First-principles data

| Compound | Space group | Functional | Result |
|---|---|---|---|
| rock salt gallium phosphide | - | HSE12s | near-Fermi-level density of states (DOS, window half-width ≈ 0.2 eV) 0.436 states/eV per atom; ⟨v<sub>F</sub>⟩ 9.686 10⁵ m/s |
| CaZrCo2 | P4/mmm | PET-OMat-S (machine-learned potential) | min. optical phonon freq. at Γ (imag. as negative) 110.7 cm⁻¹ |